We ran RPBE//rev-vdW-DF2 on scission of surface-bound CHC(O)CCO into surface-bound CHC(C)O and CO on Ir(100) (remark: not checked against measurements) and found that its energy change of the surface reaction, each species adsorbed on its own is -0.95 eV.
We ran r²SCAN+rVV10 on the etch step *OH + *OH → *O + H2O(g) (H2O forming from OH and a neighbouring OH; once the site has reacted with 2 HF) on pristine rutile GeO2(110) (simulation box with 1.07 nm² in-plane area) (remark: not checked against measurements; sensitive to the slab's thickness; the initial surface may have a lower form) and found that its reaction energy for infinitely separated products is 3.45 eV and its energy change to the adsorbed products prior to desorption is 1.40 eV.